{"formula": "CH3OH* → CH3O* + H* on acac-precovered Rh(211) (1.7 acac/nm²)", "case": "1.78 nm² cell, acac: acetylacetonate", "xc": "r²SCAN+rVV10//rev-vdW-DF2", "remark": "the same calculation in rev-vdW-DF2 missed its lab check on clean surfaces' barriers; the barrier may be too high, as the path starts above the reactants' lowest state; any barrier to entering the layer is left out; the slab's lower magnetic state isn't used", "energy of the transition state relative to the gas-phase reactant [eV]": -0.38}
{"formula": "reaction SiH3N(CH3)2* → N(CH3)2* + SiH3* on Co/Si-terminated CoSi(100) precovered with 0.6 iPr-dad per nm²", "case": "1.56 nm² cell, iPr-dad: 1,4-diisopropyl-1,4-diazabutadiene", "xc": "optB88-vdW//rev-vdW-DF2", "remark": "the same calculation in rev-vdW-DF2 missed its lab check on clean surfaces' barriers; only an estimate, as no saddle converged", "energy of the transition state relative to the gas-phase reactant [eV]": -0.91}
{"formula": "the reaction (CH3)2NNH2* → CH3N(CH2)NH2* + H* on Ru(0001) precovered with 9.8 O per nm²", "case": "1.02 nm² cell", "xc": "r²SCAN+rVV10//rev-vdW-DF2", "remark": "the same calculation in rev-vdW-DF2 missed its lab check on clean surfaces' barriers; any barrier to entering the layer is left out", "energy of the transition state relative to the gas-phase reactant [eV]": -1.13}
{"formula": "reaction IrCp(CO)2* → IrCp(CO)* + CO* on Ir(111) precovered with 5.0 O per nm²", "case": "1.61 nm² cell", "xc": "optB88-vdW//rev-vdW-DF2", "remark": "the same calculation in rev-vdW-DF2 missed its lab check on clean surfaces' barriers", "energy of the transition state relative to the gas-phase reactant [eV]": -2.22}
{"formula": "surface reaction SiH2Cl2(ad) → SiH2Cl(ad) + Cl(ad) on the Si termination of C54-TiSi2(111) in the presence of 15.4 preadsorbed F atoms per nm²", "case": "1.36 nm² cell", "xc": "RPBE//rev-vdW-DF2", "remark": "the layer has a lower arrangement that the search missed; the surface itself rearranges; counts from the reactant's rearranged layer; may include a further rebuilding of the surface", "energy of the transition state relative to the gas-phase reactant [eV]": 2.95}
{"formula": "the reaction Si3H8* → SiH3SiH2* + SiH3* on Ni-terminated δ-Ni2Si(100) (axes b < a < c) precovered with 5.7 Cl per nm²", "case": "1.05 nm² cell", "xc": "optB88-vdW//rev-vdW-DF2", "remark": "the same calculation in rev-vdW-DF2 missed its lab check on clean surfaces' barriers; only an estimate, as no saddle converged", "energy of the transition state relative to the gas-phase reactant [eV]": -0.59}
{"formula": "conversion of one adsorbed N2H4 to 2 adsorbed NH2 species on the molybdenum (110) surface precovered by PF3 at an areal density of 3.6 per nm²", "case": "1.12 nm² cell", "xc": "r²SCAN+rVV10//rev-vdW-DF2", "remark": "the same calculation in rev-vdW-DF2 missed its lab check on clean surfaces' barriers; any barrier to entering the layer is left out", "energy of the transition state relative to the gas-phase reactant [eV]": -1.93}
{"formula": "the reaction Ru(CO)4* → Ru(CO)3* + CO* on Ru/Si-terminated CsCl-type RuSi(110) precovered with 16.5 Ru per nm²", "case": "0.97 nm² cell", "xc": "r²SCAN+rVV10//rev-vdW-DF2", "remark": "the same calculation in rev-vdW-DF2 missed its lab check on clean surfaces' barriers; the program warned about an electronic state", "energy of the transition state relative to the gas-phase reactant [eV]": -6.29}
{"formula": "SiHCl3* dissociation into SiCl3* and H* on Si-terminated Mo3Si(110) with 11.8 preadsorbed N atoms per nm²", "case": "1.35 nm² cell", "xc": "RPBE//rev-vdW-DF2", "remark": "the layer has a lower arrangement that the search missed; the surface itself rearranges; counts from the reactant's rearranged layer; may include a further rebuilding of the surface", "energy of the transition state relative to the gas-phase reactant [eV]": 0.82}
{"formula": "the reaction RuH2(PF3)4* → RuH2(PF3)3* + PF3* on Al-terminated RuAl(100) precovered with 13.6 H per nm²", "case": "1.61 nm² cell", "xc": "rev-vdW-DF2", "remark": "this method missed its lab check on clean surfaces' barriers; any barrier to entering the layer is left out; only an estimate, as no saddle converged", "energy of the transition state relative to the gas-phase reactant [eV]": -0.90}
{"formula": "reaction CO2* → CO* + O* on Si-terminated tetragonal MoSi2(112) precovered with 9.7 CO per nm²", "case": "1.24 nm² cell", "xc": "optB88-vdW//rev-vdW-DF2", "remark": "the same calculation in rev-vdW-DF2 missed its lab check on clean surfaces' barriers; the layer has a lower arrangement that the search missed; the surface itself rearranges; the layer rearranges into a higher form than its reference, and a lower one may exist; may include a further rebuilding of the surface; the top lies below the separated reactants or products", "energy of the transition state relative to the gas-phase reactant [eV]": -0.17, "energy of the transition state less that on the clean surface, both relative to the gas [eV]": 0.07}
{"formula": "the reaction SiH3Cl* → SiH3* + Cl* on Si-terminated TaSi2(10-12) precovered with 6.5 I per nm²", "case": "1.53 nm² cell", "xc": "optB88-vdW//rev-vdW-DF2", "remark": "the same calculation in rev-vdW-DF2 missed its lab check on clean surfaces' barriers; the barrier may be far too high, as the path may not begin at the reactant's lowest pose; the surface itself rearranges; the search may have missed a lower arrangement of the layer", "energy of the transition state relative to the gas-phase reactant [eV]": 1.57}
{"formula": "reaction Ni(dmap)2* → Ni(CH3N(CH3)CH2C(CH3)O)(dmap)* + H* on Al/Ni-terminated NiAl(110) precovered with 11.0 H per nm²", "case": "1.64 nm² cell, dmap: 1-dimethylamino-2-propoxide", "xc": "r²SCAN+rVV10//rev-vdW-DF2", "remark": "the same calculation in rev-vdW-DF2 missed its lab check on clean surfaces' barriers; the saddle has no imaginary mode on a rigid slab; any barrier to entering the layer is left out", "energy of the transition state relative to the gas-phase reactant [eV]": -0.44}
{"formula": "SiH3CH3* dissociation into SiH2CH3* and H* on the Si-terminated (112) surface of tetragonal WSi2 with 16.9 preadsorbed F atoms per nm²", "case": "1.24 nm² cell", "xc": "r²SCAN+rVV10//rev-vdW-DF2", "remark": "the same calculation in rev-vdW-DF2 missed its lab check on clean surfaces' barriers; the layer has a lower arrangement that the search missed; the surface itself rearranges; counts from the reactant's rearranged layer; the top may be too high, as its layer is in a higher form than the reactant's; may include a further rebuilding of the surface", "energy of the transition state relative to the gas-phase reactant [eV]": 1.38}
{"formula": "reaction Cu(Me-amd)* → Cu* + Me-amd* on Al-terminated θ-CuAl2(001) precovered with 6.2 C2H5 per nm²", "case": "1.46 nm² cell, Me-amd: N,N'-dimethylacetamidinate", "xc": "optB88-vdW//rev-vdW-DF2", "remark": "the same calculation in rev-vdW-DF2 missed its lab check on clean surfaces' barriers; the layer has a lower arrangement that the search missed; the barrier may be far too high, as the path may not begin at the reactant's lowest pose; the saddle has no imaginary mode on a rigid slab; the surface itself rearranges", "energy of the transition state relative to the gas-phase reactant [eV]": -2.31}
{"formula": "reaction SiCl3N(C(CH3)(NCH3))(CH3)* → Me-amd* + SiCl3* on Sc/Si-terminated ScSi(010) (axes c < a < b)", "case": "Me-amd: N,N'-dimethylacetamidinate", "xc": "optB88-vdW//rev-vdW-DF2", "remark": "the same calculation in rev-vdW-DF2 missed its lab check; only an estimate, as no saddle converged; a reactant or product has no intact minimum", "energy of the transition state relative to the gas-phase reactant [eV]": -1.92}